Ru7 Sc4 Si6 (space group Im-3m, #229) was studied in r²SCAN, where its states at the Fermi level equals 0.60 per eV per atom. La1 Mg9 Y2 (space group R-3m, #166) was studied in r²SCAN, where its states at the Fermi level equals 0.80 per eV per atom. Within r²SCAN, Hf2CuZn3 (space group Fmmm) is found to have a states at the Fermi level of 0.66 per eV per atom. Cu1 Ir1 Pt1 Zr1 (space group Pmmm, #47) was studied in r²SCAN, where its states at the Fermi level equals 0.21 per eV per atom. Within r²SCAN, ordered Ba$_{0.5}$Ca$_{0.5}$Sn$_{3}$ (space group P-6m2, #187) is found to have a states at the Fermi level of 0.38 per eV per atom. Within r²SCAN, Ge4 Pd1 Sr2 Zn3 (space group P-4m2, #115) is found to have a states at the Fermi level of 0.32 per eV per atom. Cs1 O8 V2 W1 (space group P-3m1, #164) was studied in r²SCAN+U, where its states at the Fermi level equals 0.11 per eV per atom. Within r²SCAN, CaPd4Pt2 (space group I4/mmm) is found to have a states at the Fermi level of 0.96 per eV per atom. Within r²SCAN, Al1 Ge3 V12 (space group Pmmm, #47) is found to have a states at the Fermi level of 1.18 per eV per atom. PrCu2Si2 (space group I4/mmm) was studied in r²SCAN, where its states at the Fermi level equals 0.24 per eV per atom. Within r²SCAN, Co9 Sc2 Ta1 (space group R-3m, #166) is found to have a states at the Fermi level of 1.10 per eV per atom. Ba2Ag3Zn4Al (space group P-4m2) was studied in r²SCAN, where its states at the Fermi level equals 0.51 per eV per atom. Within r²SCAN, Ca1 O6 Pa1 Ra2 (space group C2/m, #12) is found to have a states at the Fermi level of 0.57 per eV per atom. In1 Sn4 Sr2 (space group P2$_{1}$/m, #11) was studied in r²SCAN, where its states at the Fermi level equals 0.39 per eV per atom. Ca2 S6 Sc3 (space group C2/m, #12) was studied in r²SCAN, where its states at the Fermi level equals 0.30 per eV per atom. C3 Sc1 Ti1 W2 (space group Cm, #8) was studied in r²SCAN, where its states at the Fermi level equals 0.38 per eV per atom. Mg1 Rh1 Zn1 (space group Amm2, #38) was studied in r²SCAN, where its states at the Fermi level equals 0.24 per eV per atom. Within r²SCAN, Au2 Ga3 Y1 (space group C2/m, #12) is found to have a states at the Fermi level of 0.35 per eV per atom. ordered TiTa$_{0.5}$Nb$_{0.5}$ (space group Cmcm, #63) was studied in r²SCAN, where its states at the Fermi level equals 1.24 per eV per atom. B6 Mg2 Ru1 (space group Pbam, #55) was studied in r²SCAN, where its states at the Fermi level equals 0.24 per eV per atom. Within r²SCAN, Ga1 N1 Ta2 (space group P6$_{3}$/mmc, #194) is found to have a states at the Fermi level of 0.29 per eV per atom. Within r²SCAN, Ag4 Ca2 Mg5 (space group Fmmm, #69) is found to have a states at the Fermi level of 0.47 per eV per atom. Within r²SCAN, TiNbPd14 (space group P4/mmm) is found to have a states at the Fermi level of 0.90 per eV per atom. BaPd6Ga12 (space group R-3m) was studied in r²SCAN, where its states at the Fermi level equals 0.26 per eV per atom.